crystal & symmetry & system & method & result \\
\hline
VMoSi$_2$ & Pmm2 & - & HSE06 & DOS within ~0.2 eV of E$_F$ 0.408 states/eV per atom; average band velocity magnitude at E$_F$ 4.933 10⁵ m/s \\
PbSi$_3$C$_3$Sn & Pm & +2% biaxial strain in the (001) plane & r2SCAN & DOS within ~0.2 eV of E$_F$ 0.288 states/eV per atom; elastic strain energy 8.722 meV per atom; ⟨σ$_∥$⟩ (tension positive) 4.316 GPa \\